1. wurtzite GaN (P63mc), Re on Ga's site, charge +2, spin 1, about C3v symmetry, nucleus: Re with 4 N at 1.91 to 1.94 Å, part of the defect and with the most spin: DD-PBE0 on HSE06 geometries (remark: transition-metal guests' couplings missed their lab check; the orbital term is left out, and may be large) anisotropic ¹⁸⁷Re hyperfine constant b (A∥ = a + 2b) 23.3 MHz